With DFT-r2SCAN, we obtain for RbMoO6As (space group Fddd, No. 70) a nearest neighbours (As–O) of 1.66 Å, a nearest neighbours (Mo–O) of 1.70 Å and a nearest neighbours (Rb–O) of 2.99 Å. With DFT-r2SCAN, we obtain for Ni4Mg5Sc9 (space group P4/mmm, No. 123) a nearest neighbours (Sc–Ni) of 2.55 Å, a nearest neighbours (Mg–Mg) of 2.99 Å and a nearest neighbours (Sc–Mg) of 3.11 Å. With r²SCAN+U, we obtain for ZnCr3S6O24 (space group R3, No. 146) a nearest neighbours (S–O) of 1.45 Å, a nearest neighbours (Cr–O) of 1.93 Å and a nearest neighbours (Zn–O) of 2.05 Å. With DFT-r2SCAN, we obtain for Pr2Zr2O5Se2 (space group I4/mmm) a nearest neighbours (Zr–O) of 1.95 Å, a nearest neighbours (Pr–O) of 2.59 Å and a nearest neighbours (Pr–Se) of 3.03 Å. With r²SCAN+U, we obtain for Cr3P4O14 (space group P-1, No. 2) a nearest neighbours (P–O) of 1.49 Å and a nearest neighbours (Cr–O) of 1.96 Å. With DFT-r2SCAN, we obtain for Fr3AmSb2O6 (space group P-3m1) a nearest neighbours (Sb–O) of 1.95 Å, a nearest neighbours (Am–O) of 2.38 Å and a nearest neighbours (Fr–O) of 3.21 Å. Calculations on U4Al7Si5 (space group I4/mmm) with DFT-r2SCAN yield a nearest neighbours (Si–Si) of 2.67 Å, a nearest neighbours (Al–Si) of 2.76 Å, a nearest neighbours (U–Si) of 2.85 Å and a nearest neighbours (Al–Al) of 2.90 Å. With r²SCAN+rVV10, we obtain for PaLi3I2Cl6 (space group C2/m, No. 12) a nearest neighbours (Pa–Cl) of 2.56 Å, a nearest neighbours (Li–Cl) of 2.72 Å and a nearest neighbours (Li–I) of 2.74 Å. With r²SCAN+rVV10, we obtain for C9H20Cl2O4Ti (space group P-1) a nearest neighbours (H–O) of 1.00 Å, a nearest neighbours (H–C) of 1.09 Å, a nearest neighbours (C–O) of 1.41 Å, a nearest neighbours (C–C) of 1.51 Å, a nearest neighbours (Ti–O) of 1.77 Å and a nearest neighbours (Ti–Cl) of 2.32 Å. With DFT-r2SCAN, we obtain for ZnCaGe (space group P4/nmm, No. 129) a nearest neighbours (Zn–Ge) of 2.64 Å and a nearest neighbours (Ca–Ge) of 3.08 Å. Calculations on Cu5Au3Zn3 (space group Cm) with DFT-r2SCAN yield a nearest neighbours (Cu–Zn) of 2.51 Å, a nearest neighbours (Cu–Cu) of 2.53 Å, a nearest neighbours (Au–Zn) of 2.60 Å and a nearest neighbours (Cu–Au) of 2.61 Å. With DFT-r2SCAN, we obtain for Al5PtPdCa (space group Imm2, No. 44) a nearest neighbours (Pd–Al) of 2.40 Å, a nearest neighbours (Pt–Al) of 2.42 Å and a nearest neighbours (Ca–Pt) of 3.20 Å. Calculations on FeRbCsBr4 (space group P-1, No. 2) with r²SCAN+U+rVV10 yield a nearest neighbours (Fe–Br) of 2.43 Å, a nearest neighbours (Rb–Br) of 3.42 Å and a nearest neighbours (Cs–Br) of 3.59 Å. With DFT-r2SCAN, we obtain for AuCa2N (space group R3m, No. 160) a nearest neighbours (Ca–N) of 2.42 Å and a nearest neighbours (Ca–Au) of 3.11 Å. With DFT-r2SCAN, we obtain for Ba3InGa3 (space group C2/m) a nearest neighbours (Ga–Ga) of 2.50 Å, a nearest neighbours (In–Ga) of 2.86 Å and a nearest neighbours (Ba–Ga) of 3.41 Å. With DFT-r2SCAN, we obtain for RhBiO3 (space group R3c, No. 161) a nearest neighbours (Rh–O) of 2.05 Å and a nearest neighbours (Bi–O) of 2.37 Å. With r²SCAN+rVV10, we obtain for SmLa3Cs4Se8 (space group R-3m, No. 166) a nearest neighbours (Sm–Se) of 2.96 Å, a nearest neighbours (La–Se) of 3.02 Å and a nearest neighbours (Cs–Se) of 3.60 Å. With DFT-r2SCAN, we obtain for AlZn4Mg2Ba (space group R-3m, No. 166) a nearest neighbours (Zn–Al) of 2.64 Å, a nearest neighbours (Mg–Zn) of 2.70 Å and a nearest neighbours (Ba–Zn) of 3.49 Å. With r²SCAN+U+rVV10, we obtain for MnIn2SnCl6 (space group R-3) a nearest neighbours (Mn–Cl) of 2.52 Å, a nearest neighbours (Sn–Cl) of 2.81 Å and a nearest neighbours (In–Cl) of 3.20 Å. With DFT-r2SCAN, we obtain for Pt3PdLa2Sb4 (space group P-4m2, No. 115) a nearest neighbours (Pt–Sb) of 2.61 Å, a nearest neighbours (Pd–Sb) of 2.70 Å and a nearest neighbours (La–Pd) of 3.43 Å. Calculations on NpScAcO6 (space group P-31c, No. 163) with DFT-r2SCAN yield a nearest neighbours (Np–O) of 2.06 Å, a nearest neighbours (Sc–O) of 2.11 Å and a nearest neighbours (Ac–O) of 2.55 Å. Calculations on PuFeCsS3 (space group P21/m, No. 11) with r²SCAN+rVV10 yield a nearest neighbours (Fe–S) of 2.29 Å, a nearest neighbours (Pu–S) of 2.75 Å and a nearest neighbours (Cs–S) of 3.49 Å. Calculations on Re2CdHgO8 (space group C2/m, No. 12) with r²SCAN+rVV10 yield a nearest neighbours (Re–O) of 1.70 Å, a nearest neighbours (Cd–O) of 2.25 Å and a nearest neighbours (Hg–O) of 3.44 Å. With DFT-r2SCAN, we obtain for TaInNiSe3 (space group P21/m, No. 11) a nearest neighbours (Ni–Se) of 2.35 Å, a nearest neighbours (Ta–Se) of 2.50 Å and a nearest neighbours (In–Se) of 3.04 Å. With r²SCAN+U, we obtain for CrBiCaO5 (space group Pbca, No. 61) a nearest neighbours (Cr–O) of 1.66 Å, a nearest neighbours (Bi–O) of 2.12 Å and a nearest neighbours (Ca–O) of 2.36 Å. Calculations on ThRb6F12 (space group R-3, No. 148) with DFT-r2SCAN yield a nearest neighbours (Th–F) of 2.24 Å, a nearest neighbours (F–F) of 2.42 Å and a nearest neighbours (Rb–F) of 2.74 Å. With DFT-r2SCAN, we obtain for ZnPt2RhBa8 (space group P2/m, No. 10) a nearest neighbours (Ba–Rh) of 3.06 Å, a nearest neighbours (Ba–Pt) of 3.14 Å and a nearest neighbours (Ba–Zn) of 3.34 Å. Calculations on MgFeCrO4 (space group Imma) with r²SCAN+U yield a nearest neighbours (Mg–O) of 1.96 Å, a nearest neighbours (Cr–O) of 2.00 Å and a nearest neighbours (Fe–O) of 2.03 Å. With r²SCAN+rVV10, we obtain for Sr2Mg2Sb3 (space group C2/m) a nearest neighbours (Mg–Sb) of 2.82 Å, a nearest neighbours (Sb–Sb) of 2.86 Å and a nearest neighbours (Sr–Sb) of 3.34 Å. With r²SCAN+rVV10, we obtain for TmDyCs2Se4 (space group P2/m, No. 10) a nearest neighbours (Tm–Se) of 2.84 Å, a nearest neighbours (Dy–Se) of 2.87 Å and a nearest neighbours (Cs–Se) of 3.54 Å. Calculations on Ga4CoTi5 (space group P4/mmm, No. 123) with DFT-r2SCAN yield a nearest neighbours (Ti–Co) of 2.56 Å and a nearest neighbours (Ti–Ga) of 2.78 Å. Calculations on Al6Ga8Ag (space group P-3, No. 147) with DFT-r2SCAN yield a nearest neighbours (Ga–Al) of 2.63 Å and a nearest neighbours (Ag–Al) of 2.67 Å.